At the PBEsol, fully quasi-harmonic level, CuPt-ordered In2SbAs shows a mean linear thermal expansion at 300 K in the full quasi-harmonic approximation by PBEsol of 5.6 10⁻⁶/K.

According to PBEsol, NiTaB2 [Pnma, #62] has a mean linear thermal expansion at 300 K in the full quasi-harmonic approximation by PBEsol of 6.3 10⁻⁶/K and a share of the other modes' expansion at 300 K that stiffening modes cancel, by PBEsol of 0.0 %.

According to PBEsol, MgB4 [Pnma, #62] has a mean linear thermal expansion at 300 K in the full quasi-harmonic approximation by PBEsol of 6.4 10⁻⁶/K and a share of the other modes' expansion at 300 K that stiffening modes cancel, by PBEsol of 0.0 %.

At the PBEsol, fully quasi-harmonic level, W3Nb [P4/mmm, #123] shows a mean linear thermal expansion at 300 K in the full quasi-harmonic approximation by PBEsol of 4.7 10⁻⁶/K.

According to PBEsol, Tb2GeTe [R-3m] has a mean linear thermal expansion at 300 K in the full quasi-harmonic approximation by PBEsol of 11.6 10⁻⁶/K and a share of the other modes' expansion at 300 K that stiffening modes cancel, by PBEsol of 0.0 %.

According to PBEsol, fully quasi-harmonic, RuLaGeSi [Cmcm, #63] has a mean linear thermal expansion at 300 K in the full quasi-harmonic approximation by PBEsol of 9.3 10⁻⁶/K.

At the PBEsol level, Th5La3 [Im-3m, #229] shows a mean linear thermal expansion at 300 K in the full quasi-harmonic approximation by PBEsol of 12.8 10⁻⁶/K and a share of the other modes' expansion at 300 K that stiffening modes cancel, by PBEsol of 0.0 %.

At the PBEsol level, Heusler SnNi2Lu [Fm-3m, #225] shows a mean linear thermal expansion at 300 K in the full quasi-harmonic approximation by PBEsol of 17.0 10⁻⁶/K and a share of the other modes' expansion at 300 K that stiffening modes cancel, by PBEsol of 0.0 %.

According to PBEsol, CdHg2IrTm4 [P4/mmm, #123] has a mean linear thermal expansion at 300 K in the full quasi-harmonic approximation by PBEsol of 15.4 10⁻⁶/K and a share of the positive part of the expansion at 300 K that modes with a negative Grüneisen parameter cancel, by PBEsol of 0.0 %.

According to PBEsol, Pd6Mg2B [Fm-3m, #225] has a mean linear thermal expansion at 300 K in the full quasi-harmonic approximation by PBEsol of 11.1 10⁻⁶/K and a share of the other modes' expansion at 300 K that stiffening modes cancel, by PBEsol of 0.0 %.

At the PBEsol level, Al8Mo3 [C2/m, #12] shows a mean linear thermal expansion at 300 K in the full quasi-harmonic approximation by PBEsol of 8.8 10⁻⁶/K and a share of the other modes' expansion at 300 K that stiffening modes cancel, by PBEsol of 0.0 %.

At the PBEsol, fully quasi-harmonic level, rock-salt PaAs shows a mean linear thermal expansion at 300 K in the full quasi-harmonic approximation by PBEsol of 6.4 10⁻⁶/K.

According to PBEsol, anti-Th3P4-type La4Sb3 has a mean linear thermal expansion at 300 K in the full quasi-harmonic approximation by PBEsol of 11.5 10⁻⁶/K, a share of the other modes' expansion at 300 K that stiffening modes cancel, by PBEsol of 0.0 % and a mismatch with 8 × 10⁻⁶/K of the mean linear thermal expansion from 300 to 1000 K by PBEsol of 3.4 10⁻⁶/K.

At the PBEsol level, YTcB2 [Pnma] shows a mean linear thermal expansion at 300 K in the full quasi-harmonic approximation by PBEsol of 6.5 10⁻⁶/K, a share of the other modes' expansion at 300 K that stiffening modes cancel, by PBEsol of 0.0 % and a mismatch with 8 × 10⁻⁶/K of the mean linear thermal expansion from 300 to 1000 K by PBEsol of 0.4 10⁻⁶/K.

According to PBEsol, InLi3 [Fm-3m, #225] has a mean linear thermal expansion at 300 K in the full quasi-harmonic approximation by PBEsol of 39.7 10⁻⁶/K and a share of the other modes' expansion at 300 K that stiffening modes cancel, by PBEsol of 0.0 %.

According to PBEsol, rock-salt ScN [Fm-3m] has a mean linear thermal expansion at 300 K in the full quasi-harmonic approximation by PBEsol of 8.4 10⁻⁶/K and a share of the other modes' expansion at 300 K that stiffening modes cancel, by PBEsol of 0.0 %. Experimentally, it has a linear thermal expansion coefficient of 8.4 10⁻⁶/K (face-centred cubic, 293 to 1343 K).

At the PBEsol level, LuNi2Pb [Fm-3m] shows a mean linear thermal expansion at 300 K in the full quasi-harmonic approximation by PBEsol of 20.6 10⁻⁶/K and a share of the other modes' expansion at 300 K that stiffening modes cancel, by PBEsol of 0.0 %.

At the PBEsol level, Al4RuNi3 [Im-3m, #229] shows a mean linear thermal expansion at 300 K in the full quasi-harmonic approximation by PBEsol of 11.3 10⁻⁶/K and a share of the other modes' expansion at 300 K that stiffening modes cancel, by PBEsol of 0.0 %.

At the PBEsol, fully quasi-harmonic level, AgYbAs [P-62m, #189] shows a mean linear thermal expansion at 300 K in the full quasi-harmonic approximation by PBEsol of 19.4 10⁻⁶/K.

According to PBEsol, Tl14CaSr [P4/mmm, #123] has a mean linear thermal expansion at 300 K in the full quasi-harmonic approximation by PBEsol of 46.2 10⁻⁶/K, a share of the other modes' expansion at 300 K that stiffening modes cancel, by PBEsol of 0.0 % and an adiabatic warming under pressure at 300 K by PBEsol of 19.5 K/GPa.

At the PBEsol, fully quasi-harmonic level, TcSiP [C2/m, #12] shows a mean linear thermal expansion at 300 K in the full quasi-harmonic approximation by PBEsol of 5.9 10⁻⁶/K.

According to PBEsol, LaRu2P2 [I4/mmm] has a mean linear thermal expansion at 300 K in the full quasi-harmonic approximation by PBEsol of 6.2 10⁻⁶/K, a share of the other modes' expansion at 300 K that stiffening modes cancel, by PBEsol of 22 % and a product of the bulk modulus at 0 K and the squared mean linear expansion at 300 K by PBEsol of 3.6 J/(m³ K²).

According to PBEsol, Cu3Ge4As7 [R3, #146] has a mean linear thermal expansion at 300 K in the full quasi-harmonic approximation by PBEsol of 6.4 10⁻⁶/K and a share of the other modes' expansion at 300 K that stiffening modes cancel, by PBEsol of 26 %.

At the PBEsol level, TcScB2 [Pnma, #62] shows a mean linear thermal expansion at 300 K in the full quasi-harmonic approximation by PBEsol of 5.9 10⁻⁶/K.

At the PBEsol, fully quasi-harmonic level, Ag7Li [Fm-3m, #225] shows a mean linear thermal expansion at 300 K in the full quasi-harmonic approximation by PBEsol of 20.7 10⁻⁶/K.

According to PBEsol, In5Y3 [Cmcm, #63] has a mean linear thermal expansion at 300 K in the full quasi-harmonic approximation by PBEsol of 15.6 10⁻⁶/K, a share of the other modes' expansion at 300 K that stiffening modes cancel, by PBEsol of 0.0 % and a mismatch with 21 × 10⁻⁶/K of the mean linear thermal expansion at 300 K by PBEsol of 6.6 10⁻⁶/K.

According to PBEsol, NbZrSi [I4/mmm, #139] has a mean linear thermal expansion at 300 K in the full quasi-harmonic approximation by PBEsol of 6.7 10⁻⁶/K.

At the PBEsol, fully quasi-harmonic level, zinc-blende BP [F-43m] shows a mean linear thermal expansion at 300 K in the full quasi-harmonic approximation by PBEsol of 3.0 10⁻⁶/K. As measured, BP (F-43m) has a linear thermal expansion coefficient of 3.65 10⁻⁶/K (zincblende).

According to PBEsol, Y3La [Pm-3m, #221] has a mean linear thermal expansion at 300 K in the full quasi-harmonic approximation by PBEsol of 9.7 10⁻⁶/K and a share of the other modes' expansion at 300 K that stiffening modes cancel, by PBEsol of 0.0 %.

At the PBEsol, fully quasi-harmonic level, Th3Si2 [P4/mbm, #127] shows a mean linear thermal expansion at 300 K in the full quasi-harmonic approximation by PBEsol of 7.7 10⁻⁶/K.

At the PBEsol level, RhCo2GdB2 [Cmmm, #65] shows a mean linear thermal expansion at 300 K in the full quasi-harmonic approximation by PBEsol of 8.0 10⁻⁶/K and a share of the other modes' expansion at 300 K that stiffening modes cancel, by PBEsol of 4 %.

According to PBEsol, BaPt2Cd4 [P42/mnm] has a mean linear thermal expansion at 300 K in the full quasi-harmonic approximation by PBEsol of 15.4 10⁻⁶/K, a share of the other modes' expansion at 300 K that stiffening modes cancel, by PBEsol of 1 % and a mismatch with 21 × 10⁻⁶/K of the mean linear thermal expansion at 300 K by PBEsol of 7.0 10⁻⁶/K.